DFT results

[HSE06+BSE] LiAlC (F-43m): n_BSE(589 nm) = 2.849
[HSE06+BSE] MgZnO2 (P4/nmm), -3% biaxial strain in the (001) plane: n_BSE(589 nm) = 1.970
[G0W0+BSE] orthorhombic LaYO3: n_BSE(589 nm) = 2.008
[HSE06+BSE] alpha-TeO2 (P41212), -2% biaxial strain in the (110) plane: n_BSE(589 nm) = 2.565 [experiment: unstrained TeO2 (P41212): refractive index = 2.26 (at 633 nm)]
[HSE06+BSE] GaAl5N6 (P31m): n_BSE(589 nm) = 2.222
[HSE06+BSE] titanite-type CaGe2O5 (C2/c): n_BSE(589 nm) = 1.953
[HSE06+BSE] NaMg2AlS4 (I-42m), +2.4% biaxial strain in the (100) plane, other dimensions held: n_BSE(589 nm) = 2.252
[HSE06+BSE] Be3ZnS2Se2 (R3m): n_BSE(589 nm) = 2.469
[HSE06+BSE] CaAl2O4 (P2_1/m), uniaxial strain ∥ [100]: +2.4%: n_BSE(589 nm) = 1.850 [experiment: unstrained CaAl2O4 (P21/c): refractive index = 1.643 (at 589 nm, single value)]
[HSE06+BSE] sinoite (Si2N2O), (001) biaxial strain, ε = +1.5%: n_BSE(589 nm) = 1.923 [experiment: unstrained Si2N2O (sinoite, Cmc21): refractive index = 1.855 (at 589 nm, middle principal value)]
[HSE06+BSE] Sr2ZnO2Br2 (C2/m), -0.5% biaxial strain in the (100) plane: n_BSE(589 nm) = 2.058
[HSE06+BSE] Ba2ZrSnO6 (Fm-3m): n_BSE(589 nm) = 2.158
[HSE06+BSE] rock-salt BaO (Fm-3m), +2.4% biaxial strain parallel to (001), zero out-of-plane strain: n_BSE(589 nm) = 2.165 [experiment: unstrained BaO (Fm-3m): refractive index = 1.98 (at 589.3 nm, 293 K)]
[HSE06+BSE] Li2Ga2S3Se (C2): n_BSE(589 nm) = 2.483
[HSE06+BSE] RbLiS (P4/nmm): n_BSE(589 nm) = 2.175
[HSE06+BSE] Mg2OS (Pmmn), at 6 GPa: n_BSE(589 nm) = 2.274
[HSE06+BSE] Mg4ZnO5 (I4/mmm), +2.4% biaxial strain parallel to (001), zero out-of-plane strain: n_BSE(589 nm) = 1.923
[HSE06+BSE] α-quartz GeO2, uniaxial strain ∥ [1-100]: -1.6%: n_BSE(589 nm) = 1.848 [experiment: unstrained GeO2 (quartz, P3121): refractive index = 1.735]
[HSE06+BSE] chalcopyrite-type CuPN2: n_BSE(589 nm) = 2.411
[HSE06+BSE] 2H delafossite AgAlO2, [11-20]–[0001] shear strain: +1.12%: n_BSE(589 nm) = 2.480
[G0W0+BSE] SrAl2S4 (I422), same cell size and shape as BaAl2S4: n_BSE(589 nm) = 2.154
[HSE06+BSE] K3ClBr2 (P-3m1): n_BSE(589 nm) = 1.773
[HSE06+BSE] Ba2MgSe2I2 (I4/mmm), same cell size and shape as Ba2MgS2I2: n_BSE(589 nm) = 2.471
[HSE06+BSE] MgLu2GeO6 (R3), (0001) biaxial strain, ε = +1.2%: n_BSE(589 nm) = 2.054
[G0W0+BSE] zinc-blende BeS (F-43m), (110) biaxial strain, ε = -1%: n_BSE(589 nm) = 2.466
[G0W0+BSE] CsGeF3 (R3c): n_BSE(589 nm) = 1.644
[HSE06+BSE] InAlS3 (R3c), -4.5% uniaxial deformation along [0001], cell otherwise fixed: n_BSE(589 nm) = 2.989
[HSE06+BSE] YHS2 (Pmn2_1): n_BSE(589 nm) = 2.443
[HSE06+BSE] SiAsH (R3m): n_BSE(589 nm) = 2.986
[HSE06+BSE] Al2O3 (P6_3/mmc): n_BSE(589 nm) = 1.850 [experiment: Al2O3 (rhombohedral, R-3c): refractive index = 1.75 (293 K)]
[HSE06+BSE] Al3GaO6 (Pc), uniaxial strain ∥ [010]: +1%: n_BSE(589 nm) = 1.922
[HSE06+BSE] β-Ga2O3 (C2/m), (010) biaxial strain, ε = +3%: n_BSE(589 nm) = 1.999 [experiment: unstrained Ga2O3 (C2/m): refractive index = 1.88 (single crystal, at 980 nm, higher of two values)]